{"formula": "InGaZnO4 in the amorphous phase", "case": "O atom (bonded to 2 In, 1 Ga and 1 Zn at 1.87 to 2.38 Å), melt-quench model no. 3, without defects", "xc": "r2SCAN with semicore states", "remark": "such values missed their lab check; a learned potential made the glass; the sign means little, as η is near 1", "C_Q(¹⁷O) [MHz]": -3.70}
{"formula": "amorphous phase of In-Ga-Zn-O with 2:1:1 cation stoichiometry", "case": "O atom (bonded to 3 In and 1 Ga; 2.62 Å from the defect) at an O vacancy holding two H (charge +2; as one H on metal and a hydroxyl; the missing O was bonded to 1 In, 1 Ga and 2 Zn; nearest metals In at 1.8 Å, Zn at 2.0 Å, Zn at 2.2 Å, Ga at 2.4 Å and Zn at 3.6 Å)", "xc": "DFT (r2SCAN)", "remark": "such values missed their lab check; a learned potential made the glass", "C_Q(¹⁷O) [MHz]": 1.97, "EFG asymmetry parameter η": 0.55}
{"formula": "amorphous In-Ga-Zn oxide (In:Ga:Zn = 1:3:2)", "case": "O atom (bonded to 1 Ga and 3 Zn; 3.37 Å from the defect) at interstitial H (charge -1; as a hydroxyl; nearest metals Ga at 2.4 Å, Zn at 2.6 Å, In at 2.9 Å, Zn at 3.0 Å and Zn at 3.0 Å)", "xc": "DFT (r2SCAN)", "remark": "such values missed their lab check; a learned potential made the glass; metals trap two of the electrons, and in HSE06 such forms are almost never as stable as charge +1; includes a lasting rearrangement of the glass; the sign means little, as η is near 1", "C_Q(¹⁷O) [MHz]": -3.54, "EFG asymmetry parameter η": 0.90}
{"formula": "non-crystalline In-Ga oxide of metal composition In:Ga = 3:1", "case": "O atom (bonded to 2 In and 1 Ga; 3.94 Å from the defect) at an O vacancy (charge 0; the missing O was bonded to 3 In; nearest metals In at 1.8 Å, In at 2.2 Å, In at 2.3 Å, In at 2.8 Å and Ga at 3.8 Å)", "xc": "HSE06 on r2SCAN geometries", "remark": "such values missed their lab check; a learned potential made the glass", "C_Q(¹⁷O) [MHz]": 5.08}
{"formula": "amorphous phase of In-Ga-Zn-O with 2:1:3 cation stoichiometry", "case": "O atom (bonded to 2 In and 2 Zn; 3.38 Å from the defect) at an O vacancy (charge 0; the missing O was bonded to 2 In and 2 Zn; nearest metals Zn at 1.6 Å, In at 1.7 Å, In at 2.4 Å, Zn at 2.4 Å and Zn at 3.7 Å)", "xc": "LAK on r2SCAN geometries", "remark": "such values missed their lab check; a learned potential made the glass", "C_Q(¹⁷O) [MHz]": -0.98}
{"formula": "amorphous phase of In-Ga-Zn-O with 4:1:1 cation stoichiometry", "case": "O atom (bonded to 3 In; to 4 In without the defect; 2.37 Å from the defect) at an O vacancy holding two H (charge +2; as one H on metal and a hydroxyl; the missing O was bonded to 4 In; nearest metals In at 2.1 Å, In at 2.2 Å, In at 2.3 Å, In at 2.7 Å and In at 3.6 Å)", "xc": "HSE06 on r2SCAN geometries", "remark": "such values missed their lab check; a learned potential made the glass; includes a lasting rearrangement of the glass", "C_Q(¹⁷O) [MHz]": 3.00}
{"formula": "amorphous phase of In-Ga-Zn-O with 3:1:2 cation stoichiometry", "case": "O atom (bonded to 3 In; 3.87 Å from the defect) at an O vacancy (charge +2; the missing O was bonded to 3 In and 1 Zn; nearest metals In at 2.4 Å, In at 2.4 Å, In at 2.4 Å, Zn at 2.9 Å and In at 3.2 Å)", "xc": "LAK on r2SCAN geometries", "remark": "such values missed their lab check; a learned potential made the glass", "C_Q(¹⁷O) [MHz]": 3.65}
{"formula": "amorphous phase of In-Ga-Zn-O with 1:4:1 cation stoichiometry", "case": "O atom (bonded to 3 Ga; 3.00 Å from the defect) at an O vacancy holding one H (charge +1; as H on metal; the missing O was bonded to 3 Ga; nearest metals Ga at 1.8 Å, Ga at 2.3 Å, Ga at 2.8 Å, Ga at 3.0 Å and Ga at 3.1 Å)", "xc": "LAK on r2SCAN geometries", "remark": "such values missed their lab check; a learned potential made the glass", "C_Q(¹⁷O) [MHz]": 5.33}
{"formula": "amorphous In2O3", "case": "O atom (bonded to 3 In; 2.69 Å from the defect) at an O vacancy holding one H (charge +1; as H on metal; the missing O was bonded to 4 In; nearest metals In at 2.0 Å, In at 2.5 Å, In at 2.6 Å, In at 3.0 Å and In at 3.7 Å)", "xc": "LAK on r2SCAN geometries", "remark": "such values missed their lab check; a learned potential made the glass", "C_Q(¹⁷O) [MHz]": 6.05}
{"formula": "amorphous phase of In-Ga-Zn-O with 2:2:1 cation stoichiometry", "case": "O atom (bonded to 4 In; 3.94 Å from the defect) at interstitial H (charge -1; as a hydroxyl; nearest metals Zn at 2.6 Å, In at 2.7 Å, In at 2.8 Å, In at 3.0 Å and Ga at 3.2 Å)", "xc": "DFT (r2SCAN)", "remark": "such values missed their lab check; a learned potential made the glass; metals trap two of the electrons, and in HSE06 such forms are almost never as stable as charge +1; includes a lasting rearrangement of the glass", "C_Q(¹⁷O) [MHz]": -3.22, "EFG asymmetry parameter η": 0.51}
{"formula": "non-crystalline Ga-Zn oxide of metal composition Ga:Zn = 1:2", "case": "O atom (of a hydroxyl; neighbours Zn at 1.89 Å (which has 4 O), Zn at 2.13 Å (6 O); H at 0.967 Å; 0.97 Å from the defect) at interstitial H (charge -1; as a hydroxyl; nearest metals Ga at 2.3 Å, Zn at 2.3 Å, Zn at 2.4 Å, Zn at 2.6 Å and Zn at 2.7 Å)", "xc": "HSE06 on r2SCAN geometries", "remark": "such values missed their lab check; a learned potential made the glass; metals trap two of the electrons, and in HSE06 such forms are almost never as stable as charge +1; includes a lasting rearrangement of the glass", "C_Q(¹⁷O) [MHz]": -6.13, "EFG asymmetry parameter η": 0.74}
{"formula": "amorphous phase of In-Ga-Zn-O with 1:1:2 cation stoichiometry", "case": "O atom (bonded to 3 In and 1 Zn; 3.01 Å from the defect) at an O vacancy (charge +2; the missing O was bonded to 1 Ga and 2 Zn; nearest metals Zn at 1.9 Å, Zn at 2.1 Å, Ga at 2.6 Å, Ga at 3.1 Å and Zn at 3.2 Å)", "xc": "DFT (r2SCAN)", "remark": "such values missed their lab check; a learned potential made the glass", "C_Q(¹⁷O) [MHz]": 3.52, "EFG asymmetry parameter η": 0.46}
{"formula": "Ga2O3 in the amorphous phase", "case": "O atom (bonded to 3 Ga; 3.50 Å from the defect) at an O vacancy holding one H (charge +1; as H on metal; the missing O was bonded to 4 Ga; nearest metals Ga at 1.8 Å, Ga at 2.1 Å, Ga at 2.2 Å, Ga at 2.3 Å and Ga at 3.4 Å)", "xc": "LAK on r2SCAN geometries", "remark": "such values missed their lab check; a learned potential made the glass", "C_Q(¹⁷O) [MHz]": 3.32}
{"formula": "non-crystalline Ga-Zn oxide of metal composition Ga:Zn = 5:1", "case": "O atom (bonded to 3 Ga and 1 Zn; 3.35 Å from the defect) at interstitial H (charge -1; as a hydroxyl; nearest metals Ga at 2.3 Å, Ga at 2.4 Å, Ga at 2.4 Å, Ga at 2.9 Å and Ga at 3.0 Å)", "xc": "HSE06 on r2SCAN geometries", "remark": "such values missed their lab check; a learned potential made the glass; metals trap two of the electrons, and in HSE06 such forms are almost never as stable as charge +1", "C_Q(¹⁷O) [MHz]": 4.66}
{"formula": "non-crystalline Ga-Zn oxide of metal composition Ga:Zn = 2:1", "case": "O atom (bonded to 3 Ga; 2.69 Å from the defect) at an O vacancy holding two H (charge 0; as two H on metals; the missing O was bonded to 3 Ga; nearest metals Ga at 1.9 Å, Ga at 2.0 Å, Ga at 2.4 Å, Ga at 3.3 Å and Ga at 3.4 Å)", "xc": "LAK on r2SCAN geometries", "remark": "such values missed their lab check; a learned potential made the glass", "C_Q(¹⁷O) [MHz]": 5.64}
{"formula": "amorphous In-Ga-Zn oxide (In:Ga:Zn = 1:2:1)", "case": "O atom (bonded to 1 In, 1 Ga and 1 Zn; 3.12 Å from the defect) at interstitial H (charge -1; as H on metal; nearest metals Zn at 1.7 Å, In at 2.0 Å, In at 2.6 Å, Zn at 3.0 Å and Ga at 3.1 Å)", "xc": "LAK on r2SCAN geometries", "remark": "such values missed their lab check; a learned potential made the glass; usually not the lowest form at this charge", "C_Q(¹⁷O) [MHz]": 3.52}
{"formula": "non-crystalline Ga-Zn oxide of metal composition Ga:Zn = 1:1", "case": "O atom (of a hydroxyl; neighbours Ga at 1.87 Å (which has 4 O), Ga at 2.06 Å (5 O); H at 0.972 Å; 0.97 Å from the defect) at interstitial H (charge +1; as a hydroxyl; nearest metals Ga at 2.4 Å, Ga at 2.4 Å, Ga at 2.9 Å, Ga at 3.1 Å and Ga at 3.7 Å)", "xc": "DFT (r2SCAN)", "remark": "such values missed their lab check; a learned potential made the glass", "C_Q(¹⁷O) [MHz]": 7.25, "EFG asymmetry parameter η": 0.69}
{"formula": "non-crystalline In-Zn oxide of metal composition In:Zn = 1:5", "case": "O atom (bonded to 1 In and 4 Zn at 1.91 to 2.31 Å), melt-quench model no. 2, without defects", "xc": "HSE06 on r2SCAN geometries", "remark": "such values missed their lab check; a learned potential made the glass", "C_Q(¹⁷O) [MHz]": 2.62}